DFT (PBEsol) predicts that Al4Mg4Cr3 (No. 8) (on the lattice of Cr3Al4In4) has a density of states within about 0.4 eV of the Fermi level of 0.635 states/eV per atom, a spin polarisation near the Fermi level of -35.23 % and a largest spin moment on one atom of 3.165 μB. r2SCAN meta-GGA predicts that SnAg2GeSi2P6 (No. 1) (P1 order with 71% unlike pairs) has a density of states within about 0.4 eV of the Fermi level of 0.091 states/eV per atom.